Computed values

1. cubic BN, defect pair of substitutional carbon on the nitrogen site and substitutional carbon on the boron site, charge +1, spin 1/2, about Cs symmetry, nucleus: C with 1 C at 1.50 Å and 3 N at 1.51 to 1.52 Å, part of the defect, 1.5 Å from the atom with the most spin: DD-PBE0 on HSE06 geometries isotropic ¹³C hyperfine coupling a -16.0 MHz, axial ¹³C hyperfine coupling b (A∥ = a + 2b) 0.72 MHz, net spin on the atom (in its Voronoi cell) -0.004 electrons